First-principles data

At the OFR2 level, Cd substituting for Mg in MgMoPt6 (P4/mmm) (1 in 4) shows a near-Fermi-level density of states (DOS, window half-width ≈ 0.4 eV) of 0.693 states/eV per atom.
According to DFT (r2SCAN), a Sc3GeN(101) slab (P4/mbm) (3.5 Å film) has an EA of 2.55 eV.